HSE06 predicts that orthorhombic AlPd6Sb in Cmmm has a N(E) within ~0.4 eV of EF of 0.250 states/eV per atom.
PBEsol gives tetragonal Ba3Mn2S6 in I4/mmm (antiferromagnetic order between adjacent (100) planes) a N(E) within ~0.4 eV of EF of 0.332 states/eV per atom, a maximum spin magnetic moment on a single atom of 3.465 Bohr magnetons and an energy referenced to the solution from a ferromagnetic initial guess of 33.99 meV per Mn atom.
PBEsol predicts that tetragonal Ga2Se6Sr3 in I4/mmm has a N(E) within ~0.4 eV of EF of 0.224 states/eV per atom.
r²SCAN-L predicts that SrFeRhAs2 in F222 (I-4m2 order) has a N(E) within ~0.4 eV of EF of 0.521 states/eV per atom.